We ran r2SCAN on the Ga–S complex (Ga$_{\mathrm{Si}}$–S$_{\mathrm{O}}$) in quartz (silica) (P3$_2$21, #154) (in the q = -1 charge state) and found that its Bader charge of one O atom 3.9 Å from the defect center is -1.64 e and its Bader charge of one O atom 4.7 Å from the defect center is -1.63 e.
We ran r2SCAN on an Ir substitutional on Ga (Ir$_{\mathrm{Ga}}$) in IGZO (P2/m, #10) (ordered rows of gallium and zinc, defect charge +2) and found that its Bader charge of one O atom 1.8 Å from the defect center is -0.97 e, its average net Bader charge of 2 oxygen atoms at a distance of 1.9 Å from the defect centre is -1.03 e, its Bader charge of one O atom 2.0 Å from the defect center is -1.14 e, its Bader charge of one O atom 2.1 Å from the defect center is -1.17 e, its Bader charge of one Ga atom 3.2 Å from the defect center is 1.90 e and its average net Bader charge of 2 zinc atoms at a distance of 3.2 Å from the defect centre is 1.32 e.
We ran r2SCAN on r2SCAN+rVV10 geometries on a surface O atom (bonded to Al, and to Mo of the adsorbate; 0.6 Å above the adsorbate-free surface's top heavy atom) beside the adsorbed product of the step O-H* + MoF6 → O-MoF5* + HF on hydroxylated α-Al2O3(0001), with 15.3 bridging OH per nm² (coverage 0.73 per nm²) (remark: the product may have lower forms; less sure, as electrons probably drifted into a level that the hole pulls down) and found that its Bader charge on core-ionised O, counting the hole's positive charge is -0.69 e.
When the Al–vacancy complex (Al$_{\mathrm{Zr}}$–V$_{\mathrm{O}}$) in ordered Hf$_{0.5}$Zr$_{0.5}$O$_2$ (Pc, #7) (+1 charge state, polar o-phase, Hf and Zr ordered on alternate (001) planes, O site with O–Zr = 2.04–2.16 Å (×2) and O–Hf = 2.13 Å (×1)) is calculated with r2SCAN, the Bader charge of one O atom 3.1 Å from the defect center is -1.42 e, the average net Bader charge of 2 oxygen atoms at a distance of 3.2 Å from the defect centre is -1.32 e, the Bader charge of one Hf atom 3.2 Å from the defect center is 2.62 e, the Bader charge of one Zr atom 3.3 Å from the defect center is 2.63 e, the Bader charge of one O atom 3.3 Å from the defect center is -1.34 e and the Bader charge of one O atom 3.4 Å from the defect center is -1.36 e.